First-principles data

[r²SCAN+rVV10 with HSE06 band edges] PtP₂(100)/t-ZrO₂(001) junction: hole barrier from PtP₂ into ZrO₂ = 3.66 eV, electron barrier from ZrO₂ into PtP₂ = -0.28 eV
[HSE] F-43m BeTe(110) on F-43m SiGe(110) (remark: not checked against measurements): hole barrier from BeTe into SiGe = -0.68 eV, electron barrier from SiGe into BeTe = 0.68 eV
[r²SCAN+rVV10 with HSE06 band edges] InGaSb₂(100) [zincblende (110)]/ZnSe(110) junction: hole barrier from InGaSb₂ into ZnSe = 1.32 eV, electron barrier from ZnSe into InGaSb₂ = -0.91 eV
[r²SCAN+rVV10 with HSE06 band edges] Ia-3 Sc2O3(110) on I-42d SiO2(100): hole barrier from Sc₂O₃ into SiO₂ = 0.79 eV, electron barrier from SiO₂ into Sc₂O₃ = -1.35 eV